ordered Ga0.875Al0.125As [F-43m], cadmium-on-aluminum substitution, ordered alloy, at the chemical-potential limit that minimizes the defect formation energy, μ_Cd = -0.23 eV and μ_Al = -1.15 eV referenced to the elements by r²SCAN with HSE06 band edges (remark: not checked against measurements) → energy of formation for net charge -1 with the electron chemical potential at the VBM 1.07 eV, defect formation energy with E_F halfway between the VBM and CBM 0.33 eV
ordered In0.25Al0.75P [P-43m], bismuth-on-phosphorus substitution, ordered alloy, at the chemical-potential limit that minimizes the defect formation energy, μ_Bi = -0.17 eV and μ_P = -0.76 eV referenced to the elements by r²SCAN with HSE06 band edges (remark: an unsure finite-size correction; not checked against measurements) → energy of formation for net charge +3 with the electron chemical potential at the VBM 1.76 eV
t-Te, manganese in an interstitial position, growth conditions chosen to minimise the dopant's formation energy, Mn chemical potential -1.34 eV referenced to the element by r²SCAN+rVV10 with HSE06 band edges (remark: an unsure finite-size correction; a lower state may be missing; not checked against measurements) → energy of formation for net charge +2 with the electron chemical potential at the VBM 0.84 eV, energy of formation for net charge +1 with the electron chemical potential at the VBM 1.22 eV, defect formation energy with E_F halfway between the VBM and CBM 1.45 eV
rutile GeO2 [P4_2/mnm], lithium-on-germanium substitution, μ_i = μ_i(pure element) for every species by DFT-HSE06 (remark: not checked against measurements) → energy of formation for net charge +1 with the electron chemical potential at the VBM 6.44 eV, energy of formation for net charge 0 with the electron chemical potential at the VBM 6.88 eV, energy of formation for net charge -2 with the electron chemical potential at the VBM 8.81 eV, energy of formation for net charge -3 with the electron chemical potential at the VBM 10.24 eV
Al7BN8 [Cm], silicon-on-nitrogen substitution, ordered alloy, substitution at a 2a site surrounded by 1 boron and 3 aluminum atoms on average 1.83 Å away, atoms exchanged with the pure elemental phases by DFT-HSE06 (remark: an unsure finite-size correction; not checked against measurements) → energy of formation for net charge +5 with the electron chemical potential at the VBM -3.65 eV
zinc-blende CdS, iron in an interstitial position, growth conditions chosen to minimise the dopant's formation energy, Fe chemical potential 0 eV referenced to the element by r²SCAN with HSE06 band edges (remark: a lower state may be missing; not checked against measurements) → energy of formation for net charge +2 with the electron chemical potential at the VBM -1.22 eV, energy of formation for net charge +1 with the electron chemical potential at the VBM 0.27 eV, defect formation energy with E_F halfway between the VBM and CBM 0.89 eV
InAlP2 [P-4m2], interstitial Mo, in the growth that favours it most, with chemical potentials relative to the elements of -0.66 eV for Mo by r²SCAN with HSE06 band edges (remark: a lower state may be missing; the defect may not keep this charge in a larger cell; an unsure finite-size correction; not checked against measurements) → energy of formation for net charge +5 with the electron chemical potential at the VBM 3.06 eV, energy of formation for net charge +4 with the electron chemical potential at the VBM 2.33 eV
2H-MoTe2 [P6_3/mmc], scandium-on-molybdenum substitution, optimal growth conditions for doping, Sc at -3.61 eV and Mo at -0.92 eV on a chemical-potential scale where the pure elements are 0 by r²SCAN+rVV10 with HSE06 band edges (remark: not checked against measurements) → energy of formation for net charge 0 with the electron chemical potential at the VBM 1.87 eV, energy of formation for net charge -1 with the electron chemical potential at the VBM 2.37 eV, energy of formation for net charge -2 with the electron chemical potential at the VBM 3.19 eV, energy of formation for net charge -3 with the electron chemical potential at the VBM 4.30 eV, defect formation energy with E_F halfway between the VBM and CBM 1.77 eV
Zn2SnO4 [P4122], Gd on Sn's site, in the growth that favours it most, with chemical potentials relative to the elements of -8.25 eV for Gd and -3.41 eV for Sn by r²SCAN with HSE06 band edges (remark: the guest's 4f shell is frozen; not checked against measurements) → energy of formation for net charge +1 with the electron chemical potential at the VBM 2.99 eV, energy of formation for net charge -1 with the electron chemical potential at the VBM 4.31 eV, defect formation energy with E_F halfway between the VBM and CBM 2.68 eV
B-Nb2O5 [C2/c], K on Nb's site, with the pure elements as reservoirs by DFT-HSE06 (remark: a hybrid suits this metal reservoir poorly; not checked against measurements) → energy of formation for net charge -2 with the electron chemical potential at the VBM 13.97 eV, energy of formation for net charge -4 with the electron chemical potential at the VBM 18.29 eV
rhombohedral Bi2Se3 [R-3m], silicon-on-selenium substitution, Wyckoff 6c, CN = 3 (Bi), d_avg = 2.85 Å, growth conditions minimizing the formation energy, with μ_Si − μ_Si(element) = -0.19 eV and μ_Se − μ_Se(element) = -0.73 eV by r²SCAN+rVV10 with HSE06 band edges (remark: not checked against measurements) → energy of formation for net charge +4 with the electron chemical potential at the VBM 0.08 eV, energy of formation for net charge +3 with the electron chemical potential at the VBM 0.80 eV, energy of formation for net charge +2 with the electron chemical potential at the VBM 1.15 eV, energy of formation for net charge 0 with the electron chemical potential at the VBM 2.01 eV, energy of formation for net charge -1 with the electron chemical potential at the VBM 2.80 eV, energy of formation for net charge -2 with the electron chemical potential at the VBM 3.52 eV
Ga3AlP4 [P-43m], interstitial Na, an ordered alloy, in the growth that favours it most, with chemical potentials relative to the elements of -0.5 eV for Na by r²SCAN with HSE06 band edges + a hydrogenic model with r²SCAN's band mass (remark: a lower state may be missing; not checked against measurements) → energy of formation for net charge 0 with the electron chemical potential at the VBM 2.80 eV
ordered Hf0.5Zr0.5O2 [P2_1], platinum in an interstitial position, ordered alloy, under the most favorable growth conditions for the defect, Δμ_Pt = 0 eV relative to the elemental phase by r²SCAN with HSE06 band edges (remark: a lower state may be missing; the guest may have taken a host atom's site; not checked against measurements) → energy of formation for net charge -2 with the electron chemical potential at the VBM 13.70 eV, energy of formation for net charge -3 with the electron chemical potential at the VBM 18.69 eV
wurtzite BeO [P6_3mc], gold in an interstitial position, growth conditions chosen to minimise the dopant's formation energy, Au chemical potential 0 eV referenced to the element by r²SCAN with HSE06 band edges (remark: a lower state may be missing; the guest may have taken a host atom's site; not checked against measurements) → energy of formation for net charge -1 with the electron chemical potential at the VBM 19.57 eV
orthorhombic Sb2S3, zinc-on-antimony substitution, Wyckoff 4c, CN = 6 (S), d_avg = 2.84 Å, growth conditions minimizing the formation energy, with μ_Zn − μ_Zn(element) = -1.95 eV and μ_Sb − μ_Sb(element) = -0.8 eV by r²SCAN+rVV10 with HSE06 band edges (remark: not checked against measurements) → energy of formation for net charge +1 with the electron chemical potential at the VBM 0.49 eV, energy of formation for net charge -1 with the electron chemical potential at the VBM 1.65 eV, defect formation energy with E_F halfway between the VBM and CBM 0.74 eV
rhombohedral Sb2Te3 [R-3m], interstitial Fe, in the growth that favours it most, with chemical potentials relative to the elements of 0 eV for Fe by r²SCAN+rVV10 with HSE06 band edges (remark: an unsure finite-size correction; a lower state may be missing; the defect may not keep this charge in a larger cell; not checked against measurements) → energy of formation for net charge +3 with the electron chemical potential at the VBM 1.22 eV
B3 AlP, copper-on-aluminum substitution, optimal growth conditions for doping, Cu at -0.08 eV and Al at -1.28 eV on a chemical-potential scale where the pure elements are 0 by r²SCAN with HSE06 band edges (remark: not checked against measurements) → energy of formation for net charge 0 with the electron chemical potential at the VBM 1.92 eV, energy of formation for net charge -2 with the electron chemical potential at the VBM 4.36 eV
HfSiO4 [I41/amd], Er on Si's site, in the growth that favours it most, with chemical potentials relative to the elements of -8.2 eV for Er and -7.1 eV for Si by r²SCAN with HSE06 band edges (remark: not converged with the cell's size; the guest's 4f shell is frozen; not checked against measurements) → energy of formation for net charge +3 with the electron chemical potential at the VBM 2.82 eV, energy of formation for net charge +2 with the electron chemical potential at the VBM 3.21 eV, energy of formation for net charge -1 with the electron chemical potential at the VBM 7.50 eV, defect formation energy with E_F halfway between the VBM and CBM 3.88 eV
ordered Mg0.5Zn0.5Se [P-4m2], silver-on-magnesium substitution, ordered alloy, at the chemical-potential limit that minimizes the defect formation energy, μ_Ag = -0.15 eV and μ_Mg = -2.88 eV referenced to the elements by r²SCAN+rVV10 with HSE06 band edges + a polaron self-interaction correction (remark: not checked against measurements) → energy of formation for net charge 0 with the electron chemical potential at the VBM 0.73 eV
ordered AlSb0.125As0.875 [F-43m], sulfur-on-arsenic substitution, ordered alloy, Wyckoff 24g, coordinated by 4 Al at an average distance of 2.47 Å, most favourable growth limit, chemical potentials relative to the elemental phases of -2.07 eV (S) and -1.25 eV (As) by r²SCAN with HSE06 band edges (remark: not checked against measurements) → energy of formation for net charge +1 with the electron chemical potential at the VBM -0.52 eV, energy of formation for net charge -1 with the electron chemical potential at the VBM 3.04 eV, defect formation energy with E_F halfway between the VBM and CBM 0.31 eV
cubic SrTiO3 [Pm-3m], barium-on-strontium substitution, optimal growth conditions for doping, Ba at -4.87 eV and Sr at -5.08 eV on a chemical-potential scale where the pure elements are 0 by r²SCAN with HSE06 band edges (remark: not checked against measurements) → energy of formation for net charge 0 with the electron chemical potential at the VBM 0.12 eV, defect formation energy with E_F halfway between the VBM and CBM 0.12 eV
ZrSiO4 [I41/amd], K on Si's site, in the growth that favours it most, with chemical potentials relative to the elements of -2.85 eV for K and -7.11 eV for Si by r²SCAN with HSE06 band edges + a polaron self-interaction correction (remark: not converged with the cell's size; not checked against measurements) → energy of formation for net charge -2 with the electron chemical potential at the VBM 13.40 eV
bixbyite Dy2O3, copper-on-dysprosium substitution, substitutional 8a site bonded to 6 O, mean bond length at the site 2.28 Å, chemical-potential limit that minimises the formation energy, μ_Cu − μ_Cu(elemental) = -0.51 eV, μ_Dy − μ_Dy(elemental) = -7.83 eV by r²SCAN with HSE06 band edges (remark: the guest's 4f shell is frozen; not checked against measurements) → energy of formation for net charge +2 with the electron chemical potential at the VBM 0.78 eV, energy of formation for net charge +1 with the electron chemical potential at the VBM 1.32 eV, energy of formation for net charge 0 with the electron chemical potential at the VBM 2.23 eV, energy of formation for net charge -1 with the electron chemical potential at the VBM 4.41 eV, energy of formation for net charge -2 with the electron chemical potential at the VBM 7.68 eV, energy of formation for net charge -3 with the electron chemical potential at the VBM 13.56 eV
ordered AlSb0.5As0.5 [P-4m2], tantalum in an interstitial position, ordered alloy, under the most favorable growth conditions for the defect, Δμ_Ta = -0.44 eV relative to the elemental phase by r²SCAN+rVV10 with HSE06 band edges (remark: a lower state may be missing; an unsure finite-size correction; not checked against measurements) → energy of formation for net charge +3 with the electron chemical potential at the VBM 2.25 eV
cubic BP, chlorine-on-phosphorus substitution, optimal growth conditions for doping, Cl at -1.41 eV and P at -0.7 eV on a chemical-potential scale where the pure elements are 0 by r²SCAN with HSE06 band edges (remark: not checked against measurements) → energy of formation for net charge -1 with the electron chemical potential at the VBM 7.96 eV
HfO2 [P4_2/nmc], rhodium-on-hafnium substitution, optimal growth conditions for doping, Rh at -0.32 eV and Hf at -8.7 eV on a chemical-potential scale where the pure elements are 0 by r²SCAN with HSE06 band edges (remark: not checked against measurements) → energy of formation for net charge +4 with the electron chemical potential at the VBM -3.74 eV, energy of formation for net charge +3 with the electron chemical potential at the VBM -2.44 eV, energy of formation for net charge +2 with the electron chemical potential at the VBM -1.12 eV, energy of formation for net charge +1 with the electron chemical potential at the VBM 0.38 eV, energy of formation for net charge 0 with the electron chemical potential at the VBM 1.99 eV, energy of formation for net charge -1 with the electron chemical potential at the VBM 4.60 eV
Zn4SeS3 [P-43m], Mn on Zn's site, an ordered alloy, in the growth that favours it most, with chemical potentials relative to the elements of -2.07 eV for Mn and -1.65 eV for Zn by r²SCAN with HSE06 band edges (remark: not checked against measurements) → energy of formation for net charge 0 with the electron chemical potential at the VBM 0.15 eV, energy of formation for net charge -1 with the electron chemical potential at the VBM 3.72 eV, defect formation energy with E_F halfway between the VBM and CBM 0.15 eV
rhombohedral BaTiO3, molybdenum-on-titanium substitution, optimal growth conditions for doping, Mo at 0 eV and Ti at -3.87 eV on a chemical-potential scale where the pure elements are 0 by r²SCAN with HSE06 band edges (remark: not checked against measurements) → energy of formation for net charge +2 with the electron chemical potential at the VBM -5.50 eV, energy of formation for net charge +1 with the electron chemical potential at the VBM -2.79 eV, energy of formation for net charge 0 with the electron chemical potential at the VBM 0.10 eV, energy of formation for net charge -1 with the electron chemical potential at the VBM 3.05 eV, defect formation energy with E_F halfway between the VBM and CBM -1.54 eV
Pb2ZrTiO6 [R3m], platinum-on-zirconium substitution, optimal growth conditions for doping, Pt at -0.12 eV and Zr at -9.04 eV on a chemical-potential scale where the pure elements are 0 by r²SCAN with HSE06 band edges + a polaron self-interaction correction (remark: not checked against measurements) → energy of formation for net charge +1 with the electron chemical potential at the VBM -0.29 eV
zinc-blende InP [F-43m], chromium in an interstitial position, growth conditions chosen to minimise the dopant's formation energy, Cr chemical potential -0.47 eV referenced to the element by r²SCAN+rVV10 with HSE06 band edges (remark: a lower state may be missing; the defect may not keep this charge in a larger cell; an unsure finite-size correction; not checked against measurements) → energy of formation for net charge +3 with the electron chemical potential at the VBM 1.02 eV
1T-HfS2, cobalt in an interstitial position, growth conditions chosen to minimise the dopant's formation energy, Co chemical potential 0 eV referenced to the element by r²SCAN+rVV10 with HSE06 band edges (remark: a lower state may be missing; not checked against measurements) → energy of formation for net charge +3 with the electron chemical potential at the VBM -1.38 eV, energy of formation for net charge +2 with the electron chemical potential at the VBM -1.78 eV, energy of formation for net charge +1 with the electron chemical potential at the VBM -1.20 eV, energy of formation for net charge 0 with the electron chemical potential at the VBM 0.52 eV, energy of formation for net charge -1 with the electron chemical potential at the VBM 2.11 eV, defect formation energy with E_F halfway between the VBM and CBM -0.28 eV
ferroelectric LiNbO3 [R3c], interstitial Ar, in the growth that favours it most, with chemical potentials relative to the elements of 0 eV for Ar by r²SCAN with HSE06 band edges (remark: a lower state may be missing; the guest may have taken a host atom's site; not checked against measurements) → energy of formation for net charge +4 with the electron chemical potential at the VBM -1.94 eV, energy of formation for net charge +3 with the electron chemical potential at the VBM -0.61 eV, energy of formation for net charge +2 with the electron chemical potential at the VBM 0.92 eV, energy of formation for net charge 0 with the electron chemical potential at the VBM 4.67 eV, defect formation energy with E_F halfway between the VBM and CBM 4.67 eV